1. amorphous SiO2 (low density), one CO2 molecule: PBE0-D3(BJ) on r2SCAN+rVV10 geometries (remark: not checked against measurements; the glass is a bond-switching model; in some cells what the saddle joins is unconfirmed, or a lower path may be missing, or the top is approximate, as no saddle converged, or one of the path's saddles is unconfirmed, so the barrier may be too low) median of E_TS − E_gas for permeation over 5 cells (TS: highest point of the easiest path through the glass, gas: free-gas reference state) -0.21 eV, overall diffusion barrier along the optimal minimum-energy path (MEP) through the glass, referenced to the lowest-energy site (5-cell median) 0.21 eV
2. amorphous InGaZnO4, one H2 molecule, at one cell's bottleneck, in a ring of 2 Ga, 1 In, 1 Zn and 4 O atoms, centred 1.75 Å from the nearest atom of the undisturbed glass, closest contact H to O 1.88 Å: PBE0-D3(BJ) on r2SCAN+rVV10 geometries (remark: not checked against measurements; a learned potential made the glass; for the intact gas, which may also react with the glass; a lower path may be missing) permeation barrier (highest point on the lowest-barrier path through the glass, relative to the free gas) 1.75 eV, diffusion activation energy E_D (maximum along the most favourable pathway through the glass, measured from the most stable site) 1.59 eV